## hexagonal LaGaAl in P6_3/mmc, No. 194, In_{Al} center, substituted fraction x = 1/8
r²SCAN results
electronic density of states near the Fermi level (within about 0.4 eV): 0.533 states/eV per atom

## SrNi3O4 in Pm-3n
OFR2 results
electronic density of states near the Fermi level (within about 0.4 eV): 0.412 states/eV per atom

## orthorhombic Sr4Pt2Cd6Al5Ga3 in Fmm2, No. 42
MS1 results
calculated electronic band gap: 0.00 eV

## RhTeS2 in R-3m, (11-20) surface, 8.8 Å film
r²SCAN results
specific surface energy: 0.65 J/m²

## trigonal Hf3Ta2NbC6 in P-3m1, No. 164, Ti_{Hf} center (site 2 of 2), substituted fraction x = 1/9
vdW-DF2 results
energy of substitution: 0.30 eV

## tetragonal Co2NiAg in I4/mmm, No. 139, Pb_{Ag} center, substituted fraction x = 1/9
PET-OMat-S (machine-learned potential) results
energy of substitution: 0.41 eV

## tetragonal Zr5RhZn4 in P4/mmm, No. 123, (110) face, film thickness 9.4 Å
HISS results
remark: doubtful: it includes the strain energy of another functional's geometry
specific surface energy: 1.86 J/m²

## tetragonal SrPdSb in I4_1md, No. 109, La_{Sr} center, substituted fraction x = 1/10
vdW-DF3-opt1 results
electronic density of states near the Fermi level (within about 0.4 eV): 0.447 states/eV per atom

## triclinic MgMnVP2O8F2 in P-1, No. 2, neutral Vac_{O} center (site 3 of 4), 30-atom simulation cell, with respect to the elemental phases
vdW-DF-cx results
remark: doubtful: it includes the strain energy of another functional's geometry
defect formation enthalpy ΔH_f: 4.15 eV

## tetragonal Rh4Pt5Zn in P4/mmm, No. 123, (101) face, film thickness 5.4 Å
GGA-PBEsol results
specific surface energy: 2.26 J/m²

## hexagonal iridium monoboride (IrB) in P-6m2, No. 187, C_{B} center, substituted fraction x = 1/18
r²SCAN+SOC results
electronic density of states near the Fermi level (within about 0.4 eV): 0.314 states/eV per atom

## hexagonal TaNbMo4P6 in P-6m2, No. 187
r²SCAN+SOC results
electronic density of states near the Fermi level (within about 0.4 eV): 0.419 states/eV per atom